Q: What does SevenNet-l3i5 (machine-learned potential) give for a neutral Cs vacancy (VCs) (6-fold site) in cesium silver fluoride (Cs$_{3}$AgF$_{4}$) in Immm (pure-element reservoirs, 32-atom supercell)?
A: The formation energy is 3.06 eV.

Task: estimate the DFT (LDA) result for a neutral Se vacancy in CaAl2S2Se2 in Cccm (56-atom cell, from the pure elements) (remark: doubtful: it includes the strain energy of another functional's geometry).
Answer: formation energy 3.40 eV

Q: What does r2SCAN+D3(BJ)-ATM give for a neutral Pt vacancy (9-fold site) in Pt3Sn2 in Cmcm (30-atom cell, Pt-rich)?
A: The formation energy is 1.03 eV.

Task: estimate the DFT-r2SCAN result for neutral antisite Ta on the Nb sublattice (TaNb) in tantalum niobium carbide (TaNbC$_{2}$) in R-3m (pure-element reservoirs, 32-atom supercell).
Answer: formation energy -0.05 eV

Q: What does DFT-r2SCAN give for neutral antisite Sn on the In sublattice (SnIn) (next to 2 In and 10 Sn) in intermetallic In$_{3}$Sn$_{5}$ in Pmmm (32-atom supercell, Sn-rich conditions) (remark: doubtful: it includes the strain energy of another functional's geometry)?
A: The formation energy is 0.71 eV.

Task: estimate the DFT-r2SCAN result for a neutral In-on-Mg antisite (site 2 of 2) in SrMg6In6 in C2/m (26-atom cell, from the pure elements).
Answer: formation energy 0.15 eV

Q: What does optB88-vdW give for a neutral In vacancy (site 4 of 4) in In8As7Sb in R3 (32-atom cell, from the pure elements) (remark: doubtful: it includes the strain energy of another functional's geometry)?
A: The formation energy is 1.46 eV.

Task: estimate the DFT-PBEsol result for a neutral Nb vacancy in KBa3Nb4O12 in P4/mmm (40-atom cell, from the pure elements) (remark: doubtful).
Answer: formation energy 4.11 eV

Task: estimate the TM result for a neutral B interstitial in V15Al in Pm-3m (32-atom cell, V-rich) (remark: doubtful: it includes the strain energy of another functional's geometry).
Answer: formation energy 0.48 eV

Q: What does SevenNet-l3i5 (machine-learned potential) give for a neutral Sc vacancy (VSc) (site 2 of 2) in magnesium scandium hafnium nitride (MgSc$_{2}$HfN$_{4}$) in P2/m (pure-element reservoirs, 32-atom supercell)?
A: The formation energy is 8.30 eV.

Q: What does DFT-r2SCAN give for neutral antisite Al on the Ni sublattice (AlNi) in intermetallic NiGa$_{2}$Al in P2$_{1}$/m (pure-element reservoirs, 24-atom supercell) (remark: doubtful: it includes the strain energy of another functional's geometry)?
A: The formation energy is 2.44 eV.

Q: What does r2SCAN+rVV10 give for a neutral As vacancy (VAs) (site 4 of 4) in As8 Te3 in C2/m (33-atom supercell, Te-rich conditions) (remark: doubtful: it includes the strain energy of another functional's geometry)?
A: The formation energy is 1.63 eV.

Task: estimate the DFT (LDA) result for neutral antisite In on the Y sublattice (InY) (next to 2 In and 4 Se) in yttrium indium selenide (Y$_{5}$InSe$_{4}$) in I4/m (pure-element reservoirs, 30-atom supercell) (remark: doubtful: it includes the strain energy of another functional's geometry).
Answer: formation energy 2.42 eV

Q: What does DFT-HSE06 give for neutral antisite Zr on the Nb sublattice (ZrNb) in zirconium niobium germanide (Zr$_{3}$Nb$_{2}$Ge$_{3}$) in P6$_{3}$/mcm (pure-element reservoirs, 32-atom supercell) (remark: doubtful: it includes the strain energy of another functional's geometry)?
A: The formation energy is -0.28 eV.

Task: estimate the r2SCAN+D3(BJ)-ATM result for a neutral O vacancy (VO) (site 4 of 7) in thorium tantalum oxide (ThTa$_{2}$O$_{7}$) in P-1 (pure-element reservoirs, 40-atom supercell) (remark: doubtful: it includes the strain energy of another functional's geometry).
Answer: formation energy 6.22 eV

Q: What does DFT-r2SCAN give for a neutral Zn vacancy (VZn) (site 3 of 3) in magnesium cadmium zinc selenide (MgCd$_{2}$Zn$_{3}$Se$_{6}$) in Cm (pure-element reservoirs, 36-atom supercell)?
A: The formation energy is 3.88 eV.

Task: estimate the r2SCAN+rVV10 result for a neutral S vacancy (VS) (site 1 of 8) in titanium tin platinum sulfide (Ti$_{2}$SnPtS$_{8}$) in P3m1 (pure-element reservoirs, 36-atom supercell).
Answer: formation energy 2.16 eV

Task: estimate the WC result for neutral antisite Se on the S sublattice (SeS) (site 2 of 3) in As1 Ga1 S3 Se1 in P1 (pure-element reservoirs, 36-atom supercell) (remark: doubtful: it includes the strain energy of another functional's geometry).
Answer: formation energy 0.16 eV

Task: estimate the MS0 result for a neutral In vacancy (VIn) (site 5 of 5) in As3 In4 Sb1 in P1 (pure-element reservoirs, 32-atom supercell) (remark: doubtful: it includes the strain energy of another functional's geometry).
Answer: formation energy 3.58 eV

Task: estimate the r2SCAN-L result for neutral antisite Mn on the Sb sublattice (MnSb) in Mn1 O8 Sb2 Sn1 in Cmmm (pure-element reservoirs, 24-atom supercell) (remark: not the ground state; doubtful: it includes the strain energy of another functional's geometry).
Answer: formation energy -1.68 eV

Q: What does r2SCAN+SOC give for a neutral Rh vacancy (VRh) in intermetallic ScHfIrRh in F-43m (pure-element reservoirs, 32-atom supercell) (remark: doubtful: it includes the strain energy of another functional's geometry)?
A: The formation energy is 1.36 eV.

Q: What does rVV10 give for neutral antisite Ge on the Te sublattice (GeTe) (site 4 of 4) in Ge7 S1 Se2 Te4 in Cm (pure-element reservoirs, 42-atom supercell) (remark: doubtful: it includes the strain energy of another functional's geometry)?
A: The formation energy is 1.28 eV.

Q: What does GAM give for a neutral Pd vacancy in PdZn3 in C2/m (32-atom cell, Pd-rich) (remark: doubtful: it includes the strain energy of another functional's geometry)?
A: The formation energy is 2.41 eV.

Task: estimate the DFT (LDA) result for the neutral Sc self-interstitial (Sc$_{\mathrm{i}}$) in magnesium scandium molybdenum oxide (MgSc$_{2}$MoO$_{6}$) in R3 (pure-element reservoirs, 40-atom supercell) (remark: doubtful: it includes the strain energy of another functional's geometry).
Answer: formation energy -1.69 eV